DFT results

1. hexagonal VNbN2 [P6_3/mmc, no. 194]: vdW-DF2 density of states within about 0.2 eV of the Fermi level 0.309 states/eV per atom
2. TiSe2, two-dimensional crystal: DFT (LDA) density of states within about 0.2 eV of the Fermi level 0.321 states/eV per atom
3. tetragonal AgAs2 [I4/mcm, no. 140]: DFT (PBE) density of states within about 0.2 eV of the Fermi level 0.378 states/eV per atom, energy relative to the Pnnm structure 118.7 meV/atom
4. monoclinic Fe2CoPtB2 [Cm, no. 8]: WC density of states within about 0.2 eV of the Fermi level 0.796 states/eV per atom, spin polarisation near the Fermi level -47.50 %, largest spin moment on one atom 2.331 μB
5. cubic Ni3Zn [Pm-3m, no. 221], with the lattice vectors of Ni3Si: optB88-vdW density of states within about 0.2 eV of the Fermi level 1.003 states/eV per atom, mean Fermi velocity 2.553 10⁵ m/s, spin polarisation near the Fermi level -34.48 %, largest spin moment on one atom 0.411 μB
6. hexagonal LaNi4Au [P-6m2, no. 187]: DFT (r2SCAN) density of states within about 0.2 eV of the Fermi level 0.789 states/eV per atom, spin polarisation near the Fermi level -56.70 %, largest spin moment on one atom 0.373 μB
7. tetragonal TiTaRu2 [P4/mmm, no. 123]: DFT (PBEsol) (remark: doubtful: the average over energy may be far from the value at the Fermi level itself, and can even change the other way) density of states within about 0.2 eV of the Fermi level 0.777 states/eV per atom
8. orthorhombic Ta2S5 [Cmmm, no. 65]: DFT (r2SCAN) density of states within about 0.2 eV of the Fermi level 0.487 states/eV per atom
9. Zr6FeTe2 [P-62m], +1.5% biaxial strain in the (0001) plane: MS2 density of states within about 0.2 eV of the Fermi level 0.711 states/eV per atom
10. WSe3 [Pm-3m]: DFT (r2SCAN) density of states within about 0.2 eV of the Fermi level 0.669 states/eV per atom, mean Fermi velocity 5.922 10⁵ m/s
11. ZrCu2Al [Fm-3m], on the lattice of ZrCu2Cd: SCAN density of states within about 0.2 eV of the Fermi level 0.307 states/eV per atom, mean Fermi velocity 7.491 10⁵ m/s
12. tetragonal RuCoSi2 [P4/mmm, no. 123]: LDA (VWN) density of states within about 0.2 eV of the Fermi level 0.425 states/eV per atom, mean Fermi velocity 4.221 10⁵ m/s
13. tetragonal MnFe3Pd2Pt2 [P4mm, no. 99], with the lattice vectors of MnFe3Pd2Ni2: DFT (PBE) density of states within about 0.2 eV of the Fermi level 0.673 states/eV per atom, spin polarisation near the Fermi level -35.94 %, largest spin moment on one atom 3.533 μB
14. γ-TiCu [P4/nmm, no. 129]: DFT (r2SCAN) density of states within about 0.2 eV of the Fermi level 0.582 states/eV per atom, mean Fermi velocity 3.925 10⁵ m/s
15. TaGe [F-43m]: DFT (r2SCAN) density of states within about 0.2 eV of the Fermi level 0.703 states/eV per atom, mean Fermi velocity 4.225 10⁵ m/s
16. orthorhombic Sn5C4Ge [Imm2, no. 44]: DFT (r2SCAN) density of states within about 0.2 eV of the Fermi level 0.050 states/eV per atom